Computed values

Task: estimate the LDA result for Zn3Zr (space group #194).
Answer: density of states N(E) averaged over approximately E_F ± 0.2 eV 0.401 states/eV per atom

Q: What does r²SCAN give for Co16Al15W (space group Fm-3m)?
A: The density of states N(E) averaged over approximately E_F ± 0.4 eV is 0.419 states/eV per atom, the spin polarisation in the vicinity of the Fermi level is 50.62 % and the maximum site-projected spin moment is 0.551 Bohr magnetons.

Task: estimate the r2SCAN+D3(BJ)-ATM result for Cu2GeS2Se (space group #9).
Answer: volume per atom 19.0 Å3/atom

Task: estimate the r²SCAN result for the (100) surface of W3MoC4 (space group Imm2) (4.3 Å film).
Answer: E_surf 3.97 J/m^2

Task: estimate the revTPSS result for a neutral platinum-on-palladium antisite defect in PdPtSi (space group #129) (24-atom simulation cell, with respect to the elemental phases) (remark: doubtful: it includes the strain energy of another functional's geometry).
Answer: defect formation energy 0.18 eV

Task: estimate the PET-MAD-S 1.6 (machine-learned potential) result for the (0 1 0) surface of As3BiPd4 (space group #44) (18.0-Å-thick slab).
Answer: E_surf 0.96 J/m^2

Q: What does r²SCAN give for niobium incorporated on the vanadium sublattice (site 2 of 2) in O11SrTa2V2 (space group #8) (on 1 of 4 sublattice sites) (remark: doubtful: two programs disagree under PBEsol)?
A: The substitutional energy is -0.53 eV.

Task: estimate the optB88-vdW result for vanadium incorporated on the niobium sublattice in Nb2O7Sr3 (space group #139) (on 1 of 4 sublattice sites) (remark: doubtful: it includes the strain energy of another functional's geometry).
Answer: substitutional energy -0.24 eV

Q: What does HSEsol give for a neutral missing carbon atom (9-fold site) in CCoZr (space group #189) (27-site supercell)?
A: The density of states N(E) averaged over approximately E_F ± 0.4 eV is 0.245 states/eV per atom, the spin polarisation in the vicinity of the Fermi level is 17.45 %, the total spin moment m_s of the cell is 11.12 Bohr magnetons and the maximum site-projected spin moment is 1.572 Bohr magnetons.

Q: What does GGA-PBEsol give for manganese incorporated on the copper sublattice in AgCu2PS4 (space group #31) (on 1 of 8 sublattice sites)?
A: The total spin moment m_s of the cell is 4 Bohr magnetons and the maximum site-projected spin moment is 3.336 Bohr magnetons.

Task: estimate the HSE result for the (11-20) surface of Be2Hf (space group P6/mmm) (15.1 Å film).
Answer: computed band gap E_g 0.00 eV

Task: estimate the r2SCAN+D3(BJ)+SOC result for AlIn2Sc5 (space group #69).
Answer: density of states N(E) averaged over approximately E_F ± 0.4 eV 1.083 states/eV per atom

Q: What does HSE give for Mg2Al3GaTe8 (space group C2)?
A: The average bond length from Ga to its 4 closest atoms is 2.640 Å and the average bond length from Al to its 4 closest atoms is 2.630 Å.

Task: estimate the GGA-PBEsol result for Ba3MoO6 (space group C2/m).
Answer: S-wave velocity of the polycrystalline material 1.887 km/s and Debye characteristic temperature from elastic data 249.9 K

Q: What does HSE03 give for the (10-10) surface of Y3MnAl3Si2 (space group P-62m) (17.7 Å film) (remark: not the ground state)?
A: The density of states N(E) averaged over approximately E_F ± 0.2 eV is 0.383 states/eV per atom, the spin polarisation in the vicinity of the Fermi level is -9.36 % and the maximum site-projected spin moment is 3.647 Bohr magnetons.

Q: What does HSE give for the (10-10) surface of CO2Zr6 (space group #162) (14.6-Å-thick slab)?
A: The density of states N(E) averaged over approximately E_F ± 0.2 eV is 0.547 states/eV per atom.